## SnLa4SbTe2 (P2/m)
r2SCAN+rVV10 results
Te 5s partial density of states at the Fermi level per eV per Te atom: 0.002
Te 5p partial density of states at the Fermi level per eV per Te atom: 0.050

## Ag4Cu3 (I4/mmm)
DFT (r2SCAN) results
interband contribution to ε_2 at 0.5 eV: 9.2
interband contribution to ε_2 at 0.75 eV: 3.6
interband contribution to ε_2 at 1 eV: 6.7
interband contribution to ε_2 at 1.25 eV: 4.3
interband contribution to ε_2 at 1.5 eV: 1.9
interband contribution to ε_2 at 2 eV: 2.9